{"formula": "amorphous SiO2 with 4.1 OH per nm²", "case": "C atom (in CO2; bonded to 2 O, and to O of the surface) of reacted CO2 (inserted into a surface Si-O bond), coverage 0.69 per nm²", "xc": "r²SCAN ΔSCF on r²SCAN+rVV10 geometries", "remark": "not checked against measurements; one small patch, and a learned potential made the glass; the surface is metastable, as it has a lower form; other products may be lower; less sure, as electrons probably drifted into a level that the hole pulls down", "C 1s core-level shift with respect to C bound to 2 O atoms in gaseous CO2 [eV]": -0.90, "final-state contribution to the C 1s core-level shift relative to C bonded to 2 O in gas-phase CO2 [eV]": -2.15}